Simulation summary

clean tungsten (110) surface, reaction Ta(NMe2)5 → Ta(NMe2)4* + NMe2* (Ta(NMe2)5 = pentakis(dimethylamido)tantalum) at a full inhibitor layer of aniline (bound by aniline → C6H6N* + ½ H2; 2.7 per nm²), cell footprint 1.48 nm² by r²SCAN+rVV10 (remark: not checked against measurements) → ETS relative to the separated reactants 1.78 eV, activation barrier from the adsorbed state 2.81 eV, ΔE‡ shift of the TS level by the inhibitor (inhibited − uninhibited, best site on each) 4.33 eV
amorphous SiO2 with 4.1 OH per nm², reaction Si(OH)(OtBu)3 → C12H27O4Si* + H* (by O-H scission, and then H2O leaves to the gas; Si(OH)(OtBu)3 = tris(tert-butoxy)(hydroxy)silane) at a full inhibitor layer of (dimethylamino)trimethylsilane (bound by SiMe3(NMe2) + H* → SiC3H9* + C2H7N; 2.8 per nm²), 1.45 nm² cell, gas at 10 Pa by transition-state theory on HSE06-D3(BJ)//r²SCAN+rVV10 (remark: not checked against measurements; a higher saddle may lie on the way; an unconfirmed saddle; one patch of a glass that a learned potential made; the slab has a lower form; with estimated vibrations) → decadic logarithm of the rate coefficient in s⁻¹ for reaction out of the adsorbed state at 250 °C -16.5
bare amorphous HfO2, reaction Hf(MeCp)2Me(OMe) → Hf(MeCp)2(OMe)* + Me* (Hf(MeCp)2Me(OMe) = methoxo(methyl)bis(methylcyclopentadienyl)hafnium), 1.19 nm² cell, gas at 10 Pa by transition-state theory on r²SCAN+rVV10 (remark: this method missed its lab check on sticking probabilities; crowded by its periodic images; no saddle was found; one patch of a glass that a learned potential made; the adsorbed molecule has a nearly broken bond; the product can fall back, so it assumes a further step that takes 1 s) → log10 of the net rate per site in s⁻¹ at 150 °C, ignoring competing reactions 4.1, log10 of the net rate per site in s⁻¹ at 250 °C, ignoring competing reactions 4.1, log10 of the net rate per site in s⁻¹ at 350 °C, ignoring competing reactions 4.0, log10 of the net rate per site in s⁻¹ at 450 °C, ignoring competing reactions 2.6
Ru(0001) + (2×2)-O_hcp at θ = 1/4, reaction Ru(EtCp)2 → C14H17Ru* + H* (by C-H scission, with the H going to the surface's O; Ru(EtCp)2 = bis(ethylcyclopentadienyl)ruthenium) at a full inhibitor layer of aniline (bound by aniline → C6H6N* + ½ H2; 4.0 per nm²), less one molecule per cell,, lateral cell area 1.76 nm², under 10 Pa of gas by transition-state theory on optB88-vdW//r²SCAN+rVV10 (remark: not checked against measurements; an unconfirmed saddle; with estimated vibrations) → decadic logarithm of the rate coefficient in s⁻¹ for reaction out of the adsorbed state at 250 °C 3.0
bare (100) face of TiN, reaction Ru(acac)2(CO)2 → C12H13O6Ru* + H* (by C-H scission, with the H going to the surface's N; Ru(acac)2(CO)2 = bis(acetylacetonato)dicarbonylruthenium), lateral cell area 1.78 nm², under 10 Pa of gas by transition-state theory on r²SCAN+rVV10 (remark: this method missed its lab check on sticking probabilities; the adsorbed molecule has a nearly broken bond) → kB T² d ln k/dT for the reaction from the adsorbed state at 250 °C 1.30 eV, log10(ν / s⁻¹) of the reaction out of the adsorbed state at 250 °C 10.8, decadic logarithm of the rate coefficient in s⁻¹ for reaction out of the adsorbed state at 250 °C -1.7, log10 of the forward rate per site in s⁻¹ at 250 °C, ignoring the reverse reaction -1.7
clean copper (100) surface, reaction Hf(NMe2)4 → C8H23HfN4* + H* (by C-H scission; Hf(NMe2)4 = tetrakis(dimethylamido)hafnium) at a full inhibitor layer of butanethiol (bound by BuSH → C4H9S* + ½ H2; 5.9 per nm²), less one molecule per cell,, lateral cell area 1.01 nm², under 10 Pa of gas by transition-state theory on r²SCAN+rVV10 (remark: not checked against measurements; a higher saddle may lie on the way; the reference layer relaxed to a lower form; with estimated vibrations) → kB T² d ln k/dT for the reaction from the adsorbed state at 250 °C 3.08 eV, log10(ν / s⁻¹) of the reaction out of the adsorbed state at 250 °C 9.9, decadic logarithm of the rate coefficient in s⁻¹ for reaction out of the adsorbed state at 250 °C -19.7, log10 of the reactive uptake coefficient at 250 °C -33.4